Q: What does rev-vdW-DF2 give for the surface reaction cyclo[CH(O)CHCHCHCHCH](ads) → cyclo[CCHCH(O)CHCHCH](ads) + H(ads) on Mo(321)?
A: The d(C–H) at the transition state for the bond being cleaved is 1.61 Å, the magnitude of the TS imaginary frequency with the slab atoms held fixed is 795 cm⁻¹, the Bader charge on the adsorbate in the transition state (net) is -2.02 e and the ZPE correction to the forward barrier is -0.18 eV.